Calculated properties

| Formula | Space group | Case | Method | Result |
|---|---|---|---|---|
| HfZr2In | P4/mmm | - | r2SCAN | energy of formation -0.21 eV per atom |
| C₉H₁₂O₈Zn | P1̄ | - | r2SCAN+rVV10 | energy of formation -0.69 eV per atom |
| Sr₂Au₃Ga₄Ge | P4̄m2 | - | r2SCAN | resistivity times mean free path along worst axis 35.5 ×10⁻¹⁶ Ω m² |
| Rb2PbO2 | P-1 | - | r2SCAN+rVV10 | bulk over shear modulus 2.05; longitudinal sound speed 2.67 km/s; transverse sound speed 1.45 km/s; mean sound speed 1.62 km/s; Debye temperature 166 K; minimum lattice thermal conductivity 0.37 W/(m K) |
| LiYAsH | P4/nmm | - | r2SCAN shifted to the HSE06 gap | computed onset above band gap 0.10 eV; onset of direct absorption at 10 per μm 2.05 eV; direct absorption at 589 nm 23 per μm; efficiency of an ideal solar cell 0.5 μm thick by direct absorption 28.9 % |
| Fe₁₆SiC₄ | C2/m | - | r2SCAN | resistivity times mean free path along worst axis 18.9 ×10⁻¹⁶ Ω m²; spin polarisation of current 53 % |
| Sc₂Mg₃Al₃ | Pm | - | r2SCAN | mean Bader basin volume (Sc) 13.8 Å³; mean Bader basin volume (Mg) 7.9 Å³; mean Bader basin volume (Al) 34.9 Å³ |
| CaLaAgTeSe₂ | Cmcm | - | r2SCAN + SOC | valence spin splitting 0.00 meV; valence spin splitting coefficient α 0.00 eV Å; conduction spin splitting 0.00 meV; conduction spin splitting coefficient α 0.00 eV Å |
| Y₂Zr₂GaSb | I4mm | - | r2SCAN | quadrupole coupling size (Ga) 3.60 MHz; highest NQR line (Ga) 1.80 MHz; field gradient Vzz (Sb) 1.60 ×10²¹ V/m²; field gradient's asymmetry (Sb) 0.00; quadrupole coupling size (Sb) 21.0 MHz; highest NQR line (Sb) 6.29 MHz |
| Mg4Sb2N | I4/mmm | 121Sb Mössbauer spectrum | r2SCAN | isomer shift against InSb (Sb) 0.50 mm/s; quadrupole coupling (Sb) 1.23 mm/s; field gradient Vzz (Sb) -2.81 ×10²¹ V/m²; field gradient's asymmetry (Sb) 0.00 |
| CeAgSi₂ | Cmcm | - | r2SCAN | states at the Fermi level per eV per atom of its element (Ce 5d) 0.33; states at the Fermi level per eV per atom of its element (Ce 4f) 0.68; states at the Fermi level per eV per atom of its element (Ag 4d) 0.052; states at the Fermi level per eV per atom of its element (Si 3p) 0.18 |
| cobalt hydroxyphosphate | Pnnm | - | r2SCAN+U | bulk over shear modulus 2.34; longitudinal sound speed 6.28 km/s; transverse sound speed 3.28 km/s; mean sound speed 3.67 km/s; Debye temperature 487 K; minimum lattice thermal conductivity 1.4 W/(m K) |